{"formula": "a-InGaZnO4", "case": "O atom (neighbours Ga at 1.86 Å (which has 5 O), Zn at 1.97 Å (4 O), Zn at 2.14 Å (5 O), In at 2.20 Å (5 O)), defect-free, quenched sample 6", "xc": "r2SCAN", "remark": "not checked against measurements; a learned potential made the glass", "initial-state O 1s binding-energy shift (relative to its element's mean in the defect-free film) [eV]": 0.01}